First-principles data

zinc-blende ZnS [#216], P replacing S, net spin 1 μB at charge 0 and 0 μB at charge -1 / r²SCAN / generalized coordinate change ΔQ, charge states 0/-1: 2.21 amu^½ Å / maximum atomic displacement between charge states 0 and -1: 0.12 angstrom
Si-for-C substitution in the near-interface region of the SiO₂/4H-SiC(11-20) stack, 0.5 Å into the 4H-SiC from interface 1, at a site bonded to 4 Si / HSE (remark: one site in one model; this method missed its lab check; includes rebonding) / offset ΔQ of the potential energy minima in the configuration coordinate diagram, +2/0: 6.6 amu^½ Å
wurtzite AlN, N vacancy paired with Ge replacing Al, net spin 0 μB at charge -2 and 1 μB at charge -3 / HSE / generalized coordinate change ΔQ, charge states -2/-3: 2.57 amu^½ Å / maximum atomic displacement between charge states -2 and -3: 0.31 angstrom
alpha-quartz SiO₂, interstitial H paired with F replacing O, net spin 1 μB at charge +1 and 0 μB at charge 0 / r²SCAN (remark: one charge is never the lowest (negative U)) / generalized coordinate change ΔQ, charge states +1/0: 5.55 amu^½ Å / maximum atomic displacement between charge states +1 and 0: 0.72 angstrom
zinc-blende ZnTe, Te vacancy, net spin 1 μB at charge +1 and 0 μB at charge 0 / HSE (remark: one charge is never the lowest (negative U)) / generalized coordinate change ΔQ, charge states +1/0: 13.46 amu^½ Å / maximum atomic displacement between charge states +1 and 0: 1.29 angstrom
monoclinic HfO₂ [#14], interstitial H paired with an O vacancy, on the O site with 4 Hf neighbours at a mean 2.20 Å, net spin 1 μB at charge 0 and 0 μB at charge -1, in a metastable form at charge 0 / DD-r²SCAN (remark: one charge is never the lowest (negative U)) / generalized coordinate change ΔQ, charge states 0/-1: 4.30 amu^½ Å / maximum atomic displacement between charge states 0 and -1: 1.54 angstrom
zinc-blende GaSb, Ti replacing Ga, net spin 1 μB at charge 0 and 2 μB at charge -1 / DD-r²SCAN / generalized coordinate change ΔQ, charge states 0/-1: 1.40 amu^½ Å / maximum atomic displacement between charge states 0 and -1: 0.03 angstrom
4H-SiC [P63mc], Al on Si's site next to a vacancy of Si, on the hexagonal site of Si and the quasi-cubic site of Si, net spin 1 μB at charge 0 and 2 μB at charge -1, in a metastable form at charge 0 / HISS (remark: the same atoms are lower as another defect; may be a broken-symmetry spin state; the spin is unsure; the pair isn't bound at some charges) / generalized coordinate change ΔQ, charge states 0/-1: 1.02 amu^½ Å / maximum atomic displacement between charge states 0 and -1: 0.20 angstrom
zinc-blende CdTe [F-43m], vacancy of Te, net spin 1 μB at charge +1 and 0 μB at charge 0 / r²SCAN (remark: one charge is never the lowest (negative U)) / generalized coordinate change ΔQ, charge states +1/0: 18.83 amu^½ Å / maximum atomic displacement between charge states +1 and 0: 1.46 angstrom
zinc-blende GaP [#216], P antisite on the Ga site, net spin 1 μB at charge +1 and 0 μB at charge 0 / r²SCAN / generalized coordinate change ΔQ, charge states +1/0: 7.01 amu^½ Å / maximum atomic displacement between charge states +1 and 0: 1.14 angstrom
wurtzite GaN [#186], N self-interstitial paired with In replacing Ga, net spin 1 μB at charge 0 and 0 μB at charge -1 / DD-r²SCAN (remark: the pair isn't bound at some charges) / generalized coordinate change ΔQ, charge states 0/-1: 2.55 amu^½ Å / maximum atomic displacement between charge states 0 and -1: 0.24 angstrom
O vacancy near the amorphous SiO₂/β-Ga₂O₃(-201) interface, 3.1 Å into the amorphous SiO2 from interface 2, at a site bonded to 2 Si / HSE (remark: one site in one model; includes a wider rearrangement of the stack; its rebonding leaves an atom further out short of a bond; not converged with the cell's size; this method missed its lab check; includes rebonding) / offset ΔQ of the potential energy minima in the configuration coordinate diagram, +2/0: 29.1 amu^½ Å
h-BN [#194], Mg replacing B, net spin 2 μB at charge +1 and 1 μB at charge 0 / HISS (remark: it has rearranged away from the named sites) / generalized coordinate change ΔQ, charge states +1/0: 1.34 amu^½ Å / maximum atomic displacement between charge states +1 and 0: 0.13 angstrom
zinc-blende SiGe, Si vacancy paired with P replacing Ge, an ordered alloy, net spin 2 μB at charge -1 and 1 μB at charge -2 / HSE (remark: the spin is unsure) / generalized coordinate change ΔQ, charge states -1/-2: 2.68 amu^½ Å / maximum atomic displacement between charge states -1 and -2: 0.14 angstrom
beta-Si3N4 [P63/m], Hf on Si's site next to a vacancy of N, on the N site with 3 Si neighbours at a mean 1.73 Å, net spin 1 μB at charge 0 and 0 μB at charge -1 / HSE / generalized coordinate change ΔQ, charge states 0/-1: 1.63 amu^½ Å / maximum atomic displacement between charge states 0 and -1: 0.11 angstrom
rutile SnO₂ [#136], Sc replacing Sn, net spin 2 μB at charge +1 and 1 μB at charge 0 / r²SCAN (remark: a lower electronic state was found; one charge would lose its carrier to a band; depends on the cell's size) / generalized coordinate change ΔQ, charge states +1/0: 0.55 amu^½ Å / maximum atomic displacement between charge states +1 and 0: 0.02 angstrom